Calculated properties

## Sc2Te2Se (Cc)
optB86b-vdW results
excess enthalpy over a mechanical mixture of R3̄c Sc₂Se₃ and R3̄c Sc₂Te₃: 24.14 meV per atom

## Sc4Te5Se (C2)
HSE results
excess enthalpy over a mechanical mixture of R3̄c Sc₂Se₃ and R3̄c Sc₂Te₃: 13.54 meV per atom